Simulation summary

Zr2WMo3 (space group R-3m), Ti substituting for W, 1 in 4 by r2SCAN => substitution energy 0.0 eV
ZrPt2S3Se3 (space group P3m1, no. 156), Cl_Se defect (site 2 of 3), substitution level 1/12 by LDA (remark: doubtful: it includes the strain energy of another functional's geometry) => substitution energy 0.4 eV
PtPd12In3 (space group P4/mmm, no. 123), Hg_In defect (site 1 of 2), substitution level 1/6 by optB88-vdW (remark: doubtful: it includes the strain energy of another functional's geometry) => substitution energy 0.1 eV
K2HTiF7 (space group P21/m, no. 11), vanadium substitutional on Ti, substitution level 1/4 by r2SCAN+D3(BJ) (remark: doubtful: it relaxed to a cell whose proportions differ from the given one's by over 8%) => substitution energy 2.7 eV
FeCo3Ga2 (space group P4/mmm), Zn substituting for Fe, 1 in 4 by MACE-MPA-0 (machine-learned potential) => substitution energy 0.1 eV
NbW3S6Se2 (space group Imm2, no. 44), Sb_Se defect, substitution level 1/4 by r2SCAN+D3(BJ)-ATM+SOC (remark: doubtful: it includes the strain energy of another functional's geometry) => substitution energy 2.2 eV
Yb2SnGe2 (space group P4/mbm), Zn substituting for Ge, 1 in 12 by PBEsol => substitution energy 0.6 eV
B11 TiAg (space group P4/nmm, no. 129), Sc_Ti defect, substitution level 1/16 by r2SCAN => substitution energy 0.1 eV
ilmenite NiTiO3 (space group R-3, no. 148), Ir_Ni defect, substitution level 1/8 by PBEsol => substitution energy 1.6 eV
cubic Mg3N2, Br_N defect (site 2 of 2), substitution level 1/16 by PBEsol => substitution energy 3.6 eV
cubic RbCdF3 (space group Pm-3m, no. 221), Ag_Cd defect, substitution level 1/7 by PET-OMat-S (machine-learned potential) => substitution energy 3.2 eV
ZrTi5NbN7 (space group Cm, no. 8), Se_N defect (site 1 of 7), substitution level 1/21 by SG4 (remark: doubtful: it includes the strain energy of another functional's geometry) => substitution energy 4.2 eV
Ca2Al2O5 (space group Ima2, no. 46), Ta_Al defect (4-fold site), substitution level 1/8 by HSE06 (remark: doubtful: it includes the strain energy of another functional's geometry) => substitution energy 4.0 eV
C54 TiSi2, Pb_Si defect, substitution level 1/24 by r2SCAN+SOC (remark: doubtful: it includes the strain energy of another functional's geometry) => substitution energy 2.5 eV
Ba3WO6 (space group C2/m, no. 12), H_O defect (3-fold site), substitution level 1/24 by PBEsol => substitution energy 4.4 eV
K2SrBe2F8 (space group R-3m), B substituting for Be, 1 in 8 by r2SCAN => substitution energy 5.8 eV